Calculated properties

HSE06 hybrid DFT run on Ca₄Zr₄TiGe₇O₂₈ (No. 1) finished: calculated VBM–CBM gap = 6.0 eV
r2SCAN meta-GGA run on Sr2FeN2 (P-1) finished: shear modulus μ = 33 GPa, elastic modulus (E) = 87 GPa
r2SCAN meta-GGA run on Ca₂BiF₂ (No. 139), (103) surface plane (remark: on (103), next to Bi and Ca) finished: r2SCAN E_act for surface dissociation of H₂ (gas-phase initial state) = 0.788 eV, activation barrier E_a for H₂(ads) dissociation calculated with the r2SCAN functional = 0.87 eV, TS energy for H₂ bond scission calculated with the r2SCAN meta-GGA = 0.79 eV
r2SCAN meta-GGA run on Hf₅Al₃ (No. 193) finished: V/N = 20 Å3/atom